Q: What does HSE06 on r2SCAN geometries give for an O atom (bonded to 3 In and 1 Ga at 1.85 to 2.29 Å) in amorphous InGaZnO4 generated with a cooling rate of 3 K/ps (defect-free, quenched sample 5) (remark: such values missed their lab check; a learned potential made the glass)?
A: The electric quadrupole coupling constant C_Q of the O-17 nucleus is 3.08 MHz.

Q: What does LAK on r2SCAN geometries give for an O atom (bonded to 2 In and 2 Zn; 3.64 Å from the defect) at an O vacancy holding two H (charge +2; as one H on metal and a hydroxyl; the missing O was bonded to 3 In and 1 Zn; nearest metals Zn at 1.9 Å, In at 2.2 Å, In at 2.2 Å, In at 2.7 Å and Zn at 3.3 Å) in a-InZnO (In:Zn = 1:1) (remark: such values missed their lab check; a learned potential made the glass; the structure isn't a minimum in HSE06)?
A: The electric quadrupole coupling constant C_Q of the O-17 nucleus is -1.58 MHz.

Task: estimate the r²SCAN result for an O atom (bonded to 2 In and 1 Zn at 1.92 to 2.12 Å) in a-InGaZnO (In:Ga:Zn = 4:2:3) (defect-free, quenched sample 6) (remark: such values missed their lab check; a learned potential made the glass).
Answer: electric quadrupole coupling constant C_Q of the O-17 nucleus 5.37 MHz and quadrupole asymmetry parameter η 0.60

Q: What does HSE06 on r2SCAN geometries give for an O atom (bonded to 1 In and 3 Zn; 3.86 Å from the defect) at interstitial H (charge +1; as a hydroxyl; nearest metals Zn at 2.5 Å, Zn at 2.5 Å, Zn at 2.6 Å, Zn at 2.6 Å and Zn at 2.6 Å) in a-InZnO (In:Zn = 1:3) (remark: such values missed their lab check; a learned potential made the glass; includes a lasting rearrangement of the glass)?
A: The electric quadrupole coupling constant C_Q of the O-17 nucleus is -2.43 MHz.

Q: What does LAK on r2SCAN geometries give for an O atom (bonded to 4 In; 3.61 Å from the defect) at an O vacancy holding two H (charge +2; as one H on metal and a hydroxyl; the missing O was bonded to 2 In and 2 Zn; nearest metals In at 2.0 Å, Zn at 2.2 Å, In at 2.4 Å, Zn at 2.7 Å and Zn at 3.1 Å) in amorphous In-Ga-Zn oxide (In:Ga:Zn = 3:1:1) (remark: such values missed their lab check; a learned potential made the glass)?
A: The electric quadrupole coupling constant C_Q of the O-17 nucleus is 1.94 MHz.

Q: What does r²SCAN give for an O atom (bonded to 3 In and 1 Zn; 3.58 Å from the defect) at an O vacancy holding two H (charge 0; as two H on metals; the missing O was bonded to 2 In and 1 Zn; nearest metals In at 2.1 Å, In at 2.1 Å, Zn at 2.2 Å, In at 3.2 Å and Zn at 3.2 Å) in a-InGaZnO (In:Ga:Zn = 5:1:3) (remark: such values missed their lab check; a learned potential made the glass)?
A: The electric quadrupole coupling constant C_Q of the O-17 nucleus is -1.25 MHz and the quadrupole asymmetry parameter η is 0.32.

Task: estimate the LAK on r2SCAN geometries result for an O atom (bonded to 1 Ga and 3 Zn at 1.87 to 2.47 Å) in a-InGaZnO (In:Ga:Zn = 2:1:2) (defect-free, quenched sample 1) (remark: such values missed their lab check; a learned potential made the glass).
Answer: electric quadrupole coupling constant C_Q of the O-17 nucleus 2.52 MHz

Q: What does LAK on r2SCAN geometries give for an O atom (bonded to 4 In; 2.66 Å from the defect) at an O vacancy holding one H (charge +1; as H on metal; the missing O was bonded to 2 In and 2 Ga; nearest metals Ga at 2.1 Å, In at 2.2 Å, In at 2.2 Å, Ga at 2.4 Å and In at 3.5 Å) in a-InGaZnO (In:Ga:Zn = 3:2:1) (remark: such values missed their lab check; a learned potential made the glass)?
A: The electric quadrupole coupling constant C_Q of the O-17 nucleus is -1.65 MHz.

Task: estimate the r²SCAN result for an O atom (bonded to 2 Ga and 1 Zn; 3.42 Å from the defect) at interstitial H (charge -1; as a hydroxyl; nearest metals Zn at 2.4 Å, In at 2.7 Å, Ga at 2.7 Å, Zn at 2.7 Å and In at 2.8 Å) in a-InGaZnO (In:Ga:Zn = 1:3:2) (remark: such values missed their lab check; a learned potential made the glass; metals trap two of the electrons, and in HSE06 such forms are almost never as stable as charge +1; includes a lasting rearrangement of the glass).
Answer: electric quadrupole coupling constant C_Q of the O-17 nucleus -5.42 MHz and quadrupole asymmetry parameter η 0.45

Q: What does r²SCAN give for an O atom (bonded to 3 Ga; 3.60 Å from the defect) at an O vacancy (charge +2; the missing O was bonded to 3 Ga; nearest metals Ga at 2.4 Å, Ga at 2.4 Å, Ga at 3.0 Å, Ga at 3.2 Å and Ga at 3.5 Å) in amorphous form of Ga2O3 (remark: such values missed their lab check; a learned potential made the glass; includes a lasting rearrangement of the glass)?
A: The electric quadrupole coupling constant C_Q of the O-17 nucleus is 5.97 MHz and the quadrupole asymmetry parameter η is 0.41.